Sn2AlIn2Mg [Ibam] / optB88-vdW (remark: doubtful) / density of states within about 0.4 eV of the Fermi energy: 0.333 states/eV per atom
ordered Ga0.5Al0.5Sb [Cm] / PBE0@PBE / calculated bandgap: 1.52 eV
CaAs [P-62m], [0001] axis strained uniaxially by +0.5% / r2SCAN (remark: doubtful: the gap is so narrow that the bands may be crossed or inverted) / calculated bandgap: 0.06 eV
GaCoLuO4 [Cm], 12 GPa / HSE06 / largest on-site spin moment: 2.579 μB
Ga3Se2S [P3m1], (0001) biaxial strain, ε = -1.5% / r²SCAN+D3(BJ) / mean atomic volume: 22.9 A^3/atom
Cu4Co3Fe3 [P3m1] / EAM (force field) / lowest q = 0 optical phonon frequency ν_opt (minus sign if imaginary): 29.81 cm-1
Te2SbAsCl2 [Cm] / OFR2 (remark: doubtful: it includes the strain energy of another functional's geometry) / heat of formation: -0.43 eV/atom
antimony selenide iodide [P6_3mc] / r²SCAN+D3(BJ) / single-crystal elastic constant C13: 9.87 GPa / single-crystal elastic constant C33: 26.90 GPa / single-crystal elastic constant C44: 7.65 GPa / Poisson's ratio (Hill): 0.278